Task: estimate the r2SCAN with HSE06 band edges result for the Se_O defect in ordered Hf0.5Zr0.5O2 (P2_1) (an ordered alloy, on the 2a site with 2 Zr + 1 Hf + 1 O neighbours at a mean 2.21 Å).
Answer: E_ZPL (electron capture, initial charge +2) 3.57 eV, lattice relaxation energy for electron capture by the +2 charge state 2.39 eV, mean phonon energy Eph for capture of an electron by the +2 charge state 45 meV, lower limit of the Huang-Rhys parameter for electron capture at q = +2 52.6, classical NMP barrier (e⁻ capture, initial charge state +2) 0.15 eV and emission bandwidth at 300 K for electron capture by a center of charge +2 0.92 eV

Task: estimate the r2SCAN+rVV10 with HSE06 band edges result for the As_Zn defect in tetragonal ordered Mg0.5Zn0.5Se (P-4m2) (an ordered alloy).
Answer: E_ZPL (hole capture, initial charge 0) 1.84 eV, relaxation energy for hole capture in charge state 0 0.90 eV, mean phonon energy ħω for hole capture at q = 0 16 meV, lower bound on the Huang–Rhys factor S for hole capture in charge state 0 55.6, classical nonradiative hole-trapping barrier (defect charge 0 before capture) 0.25 eV and full width at half maximum of the emission band at 300 K for hole capture at charge 0 0.52 eV

Task: estimate the DD-RSH-CAM result for the Zr_Ga defect in tetragonal ordered Ga0.5Al0.5Sb (P-4m2) (an ordered alloy) (remark: this method missed its lab check on levels).
Answer: E_ZPL (hole capture, initial charge 0) 0.60 eV, relaxation energy for hole capture in charge state 0 0.08 eV, PL band maximum ħω_max for radiative capture of a VBM hole in charge state 0 0.53 eV and full width at half maximum of the emission band at 300 K for hole capture at charge 0 0.15 eV

Task: estimate the HSE result for Ni on Ba's site in rhombohedral BaTiO3 (R3m) (remark: this method missed its lab check on levels).
Answer: E_ZPL (electron capture, initial charge +1) 2.75 eV, lattice relaxation energy for electron capture by the +1 charge state 1.48 eV, mean phonon energy Eph for capture of an electron by the +1 charge state 70 meV, lower limit of the Huang-Rhys parameter for electron capture at q = +1 21.0, classical NMP barrier (e⁻ capture, initial charge state +1) 0.27 eV and free-to-bound emission peak (radiative electron capture, initial q = +1) 1.27 eV